First-principles data

LDA predicts that wurtzite-structure Al$_{0.67}$Sc$_{0.33}$N containing 2.08 at.% magnesium and 2.08 at.% silicon relative to total cations (fully relaxed Al$_{30}$Sc$_{16}$SiMgN$_{48}$ supercell, one special quasi-random structure) (remark: the same calculation in r2SCAN+rVV10 missed its lab check) has an optical permittivity perpendicular to c of 5.35 and an optical permittivity along c of 5.66.

r2SCAN gives layer-ordered wurtzite AlN with all dopants in every second basal plane (Mg on 25% and Zr on 25% of all cation sites) (no external stress, supercell composition Al$_{24}$Mg$_{12}$Zr$_{12}$N$_{48}$) (remark: the same calculation in r2SCAN+rVV10 missed its lab check) an optical permittivity perpendicular to c of 5.36 and an optical permittivity along c of 5.52.

PBEsol predicts that wurtzite-structure GaN containing 16.7 at.% calcium and 16.7 at.% zirconium relative to total cations ((0001) growth plane, 0% biaxial strain, disorder represented by a single quasi-random Ga$_{32}$Ca$_{8}$Zr$_{8}$N$_{48}$ supercell) (remark: the same calculation in r2SCAN+rVV10 missed its lab check) has an optical permittivity perpendicular to c of 6.53 and an optical permittivity along c of 6.66.

r2SCAN gives wurtzite Zn0.67Mg0.33O with Na on 8.33% of the cation sites and compensating vacancies on 4.17% of the O sites (stress-free, one quasi-random Zn28Mg16Na4O46 cell) (remark: the same calculation in r2SCAN+rVV10 missed its lab check) an optical permittivity perpendicular to c of 3.54 and an optical permittivity along c of 3.60.